Sm3CBi (Pm-3m), no spin | r²SCAN | mass density: 8.73 g cm⁻³ | total density of states (TDOS) at E_F: 0.572 per eV per atom
LiAlCr₄O₈ (F4̄3m, no. 216) | r2SCAN+U | mass density: 4.46 g cm⁻³ | E_compound − E_competing phases: -3 meV per atom
K₂GeTeO₆ (P3̄1c, no. 163) | r2SCAN+rVV10 | mass density: 4.44 g cm⁻³ | E_compound − E_competing phases: -13 meV per atom | E_coh: 4.27 eV/atom
ZrNiAl-type YPdAl | GGA-PBEsol | mass density: 6.35 g cm⁻³ | total density of states (TDOS) at E_F: 0.72 per eV per atom
In2PS (Amm2) | r²SCAN | mass density: 4.36 g cm⁻³ | E_compound − E_competing phases: 36 meV per atom | E_coh: 3.29 eV/atom
cubic BaZrO₃ | r²SCAN | mass density: 6.18 g cm⁻³ | E_compound − E_competing phases: -52 meV per atom | E_coh: 6.85 eV/atom; vs observed: density 6.26 g/cm³ (cubic, theoretical (X-ray) density)
Li₄Fe₄N₅ (I4̄m2, no. 119) | r²SCAN | mass density: 4.25 g cm⁻³ | E_compound − E_competing phases: 103 meV per atom | E_coh: 4.06 eV/atom | total density of states (TDOS) at E_F: 0.26 per eV per atom
CsRbO (P2₁/m, no. 11) | r²SCAN | mass density: 4.52 g cm⁻³ | E_coh: 2.49 eV/atom
RbNiO₂ (C2/m, no. 12) | r2SCAN+rVV10 | mass density: 3.89 g cm⁻³ | E_compound − E_competing phases: 27 meV per atom | E_coh: 4.20 eV/atom
K₃CrO₄ (I4̄2m, no. 121) | r2SCAN+U | mass density: 2.66 g cm⁻³
Ni2In-type MnFeGe (P6₃/mmc, no. 194) | GGA-PBE | mass density: 8.07 g cm⁻³ | E_compound − E_competing phases: 51 meV per atom | E_coh: 4.24 eV/atom | total density of states (TDOS) at E_F: 0.80 per eV per atom
Tl₂Sb₂S (R3̄m, no. 166) | r2SCAN+rVV10 | mass density: 7.11 g cm⁻³ | E_coh: 2.90 eV/atom | total density of states (TDOS) at E_F: 0.12 per eV per atom
orthorhombic antiperovskite Ca₃AsN | r2SCAN+rVV10 | mass density: 3.29 g cm⁻³ | E_compound − E_competing phases: -139 meV per atom | E_coh: 4.23 eV/atom
YPdGe (Imm2, no. 44) | r²SCAN | mass density: 7.63 g cm⁻³ | E_compound − E_competing phases: -51 meV per atom | E_coh: 5.08 eV/atom | total density of states (TDOS) at E_F: 0.37 per eV per atom
Li₂NiF₅ (C2/m, no. 12) | r2SCAN+U | mass density: 3.32 g cm⁻³ | E_compound − E_competing phases: 24 meV per atom
tetragonal Na₃PS₄ | r²SCAN | mass density: 2.22 g cm⁻³ | E_compound − E_competing phases: -46 meV per atom | E_coh: 3.36 eV/atom; vs observed: Na3PS4 (cubic, I-43m): density 2.2 g/cm³ (approximate value)
Sr₃(SO₄)₂(TeO₃) (P1, no. 1) | r²SCAN | mass density: 3.32 g cm⁻³ | E_compound − E_competing phases: 59 meV per atom | E_coh: 4.91 eV/atom
IrTe₆Br₃ (R3̄c, no. 167) | r2SCAN+D4 | mass density: 6.34 g cm⁻³ | E_compound − E_competing phases: -37 meV per atom
AgFe₂O₄ (P1̄, no. 2) | r²SCAN | mass density: 5.11 g cm⁻³ | E_compound − E_competing phases: 93 meV per atom | E_coh: 4.53 eV/atom
Ta₆GeTe₂ (I4/mmm, no. 139) | GGA-PBE | mass density: 12.52 g cm⁻³ | E_coh: 6.58 eV/atom | total density of states (TDOS) at E_F: 0.69 per eV per atom
Li₂YBiI₆ (P2₁/m, no. 11) | r2SCAN+D4 | mass density: 4.74 g cm⁻³ | E_compound − E_competing phases: 46 meV per atom
Sr3SiO3 (I-42m) | r²SCAN | mass density: 4.35 g cm⁻³ | E_compound − E_competing phases: 57 meV per atom | E_coh: 5.22 eV/atom
Li₄FeSbO₆ (C2, no. 5) | r²SCAN | mass density: 4.49 g cm⁻³ | E_compound − E_competing phases: -3 meV per atom | E_coh: 4.53 eV/atom
NiVO₃ (P1̄, no. 2) | r2SCAN+U | mass density: 5.32 g cm⁻³ | E_compound − E_competing phases: 14 meV per atom
Bi2BrCl5 (Cm) | GGA-PBE | mass density: 3.36 g cm⁻³ | E_compound − E_competing phases: 39 meV per atom | E_coh: 2.66 eV/atom
Ba₄Ta₂O₉ (P3̄m1, no. 164) | r²SCAN | mass density: 6.94 g cm⁻³ | E_coh: 6.52 eV/atom
Be4OF6 (C2) | r²SCAN | mass density: 2.61 g cm⁻³ | E_compound − E_competing phases: 32 meV per atom | E_coh: 5.49 eV/atom
TaBr₅ (C2/m, no. 12) | rev-vdW-DF2 | mass density: 5.18 g cm⁻³ | E_compound − E_competing phases: -163 meV per atom; vs observed: TaBr5 (phase not stated): density 5.04 g/cm³
MnAl₂O(BO₃)₂ (R3̄, no. 148) | r2SCAN+U | mass density: 2.75 g cm⁻³ | E_compound − E_competing phases: 19 meV per atom
Th2Co7 (R-3m) | r²SCAN | mass density: 10.97 g cm⁻³ | E_compound − E_competing phases: 53 meV per atom | E_coh: 5.03 eV/atom | total density of states (TDOS) at E_F: 1.00 per eV per atom
ThGeO₄ (P6₂22, no. 180) | r²SCAN | mass density: 6.10 g cm⁻³ | E_coh: 6.43 eV/atom; vs observed: ThGeO4 (scheelite (α), I41/a): density 7.98 g/cm³ (directly measured density)
BeSnF₄ (P2₁/m, no. 11) | rev-vdW-DF2 | mass density: 3.90 g cm⁻³